First-principles data

* Fm-3m TiC(100) on P6/mmm YGa2(0001): r2SCAN+rVV10 work of separation 2.32 J/m², shortest distance across 2.46 Å, contact potential 0.822 eV
* Fe (110)/SrO-terminated cubic perovskite-structured SrTiO<sub>3</sub> (001) stack: r2SCAN+rVV10 spacing 2.38 Å
* I4/mcm Ta2Ni(211) on P42/mnm GeO2(100): r2SCAN+rVV10 (remark: this method failed a lab check: work of separation) work of separation 4.49 J/m²
* Ru(0001) on YAlO3(100) (orthorhombic perovskite structure): r2SCAN+rVV10 spacing 2.07 Å
* BeGeN2 (Pna21): r²SCAN energy of formation -0.75 eV per atom
* ZrNi<sub>3</sub>Be<sub>2</sub> intermetallic (Cmmm, No. 65): LDA density 7.14 g/cm³, energy above competing phases 39 meV/atom, states at Fermi level 0.60 per eV per atom
* GaSb (110) on a LaOS (201) substrate: r2SCAN+rVV10 work of separation 0.703 J/m², shortest distance across 1.88 Å, interface dipole 1.30 eV
* a-Al<sub>0.5</sub>Si<sub>0.5</sub>O<sub>0.39</sub>N<sub>0.91</sub> on top of 4H-SiC: dielectric-dependent PBE0 (remark: a learned potential made the glass) computed insulator gap 4.91 eV